DFT results

crystal, case, method, remark, E_vac − E_VBM [eV]
SnSe, 2D form, WC, doubtful, 6.22
KBiCl4, sheet, PBE, -, 7.37
GaS, 2D form, PBEsol+D3, -, 6.29
ZrSeTe, "2D form, +2% biaxial strain in its plane", MS2, doubtful, 5.01
BiSbSeTe2, "sheet, +1.6% uniaxial strain in its plane, at right angles to a shortest lattice vector", PBEsol, -, 5.32
BiSb₃S₆, 2D form, PW91, -, 5.79
Hf₃Se₅Te, "2D form, +2.4% biaxial strain in its plane", PBE, -, 5.30
MoSeTe, 2D form, r2SCAN, doubtful, 4.95
VReSe₂S₂, "2D form, +0.5% uniaxial strain in its plane, at right angles to a shortest lattice vector", r2SCAN, doubtful, 5.53
GeS, "sheet, +1.6% uniaxial strain in its plane, at right angles to a shortest lattice vector", LDA, -, 5.05
CdI2, sheet, PBE, -, 6.42
SnMgO2, sheet, PBE, doubtful, 5.44
ordered Cd₀.₇₅Zn₀.₂₅Br₂, "2D form, on the lattice of Cd3ZnCl8", RPBE, -, 6.57
ScSnSbS₄, 2D form, LDA, doubtful, 5.17
CuF2, sheet, HSEsol, -, 9.92
MoS₂, 2D form, PBE, -, 5.97
As₂Te₃, "2D form, +4.8% biaxial strain in its plane", r2SCAN, -, 5.17
Ge2TeSe, sheet, HSE06@PBE, -, 4.51
WSeTe, "2D form, +2% uniaxial strain in its plane, at right angles to a shortest lattice vector, other dimensions held", HSE06, -, 5.17
SnSb₂Te₄, "2D form, -1.5% biaxial strain in its plane", HSE06@PBE, -, 4.55
ordered W₀.₅Mo₀.₅S₂, "2D form, -1% uniaxial strain in its plane, at right angles to a shortest lattice vector", PBE, -, 5.81
ordered Sn₀.₅Ge₀.₅Se₀.₅Te₀.₅, "2D form, +1.6% uniaxial strain in its plane, at right angles to a shortest lattice vector, other dimensions held", rSCAN, doubtful, 4.10
Ga3TeSeS, sheet, PBEsol, -, 5.64
Ge₂SbAlS₅, "2D form, +0.8% biaxial strain in its plane", RPBE, doubtful, 4.78
GaGe2SbS5, "sheet, on the lattice of ScGe2SbS5", r2SCAN, doubtful, 5.79
GeSe, "2D form, +6% uniaxial strain along a shortest lattice vector", LDA, "doubtful: the k-points may have missed a band edge, or a crossing of bands", 4.47
Cd₂SbI, 2D form, rSCAN, doubtful, 4.26
Bi₅SbSeTe₈, "2D form, -0.75% uniaxial strain along a shortest lattice vector", PBE0@PBE, -, 5.77
CdBr2, "sheet, -0.75% biaxial strain in its plane", PBE, -, 7.25
TiSnS₄, "2D form, on the lattice of ZrSnS4", HSE06, -, 7.15
CdSn₃O₄, 2D form, PBE, doubtful, 5.16
SbNbC₂, 2D form, rev-vdW-DF2, doubtful, 6.08